{"formula": "Y6BiO12", "sg": "No. 148", "case": "biaxial ε∥ = -1.5%, (11-20) plane", "xc": "HSE06", "near-Fermi-level density of states (DOS, window half-width ≈ 0.4 eV) [states/eV per atom]": 0.338, "E_strain [meV per atom]": 2.540, "average in-plane stress (tensile positive) [GPa]": -3.250}
{"formula": "CaLaMg4As4", "sg": "C2/m", "xc": "LAK", "near-Fermi-level density of states (DOS, window half-width ≈ 0.4 eV) [states/eV per atom]": 0.251}
{"formula": "NiIn", "sg": "No. 194", "xc": "HSE06", "near-Fermi-level density of states (DOS, window half-width ≈ 0.4 eV) [states/eV per atom]": 0.345, "ω_max(Γ) of the simulation cell [cm-1]": 213.7}
{"formula": "In3Al3N5As", "sg": "No. 156", "xc": "LDA", "near-Fermi-level density of states (DOS, window half-width ≈ 0.4 eV) [states/eV per atom]": 0.162}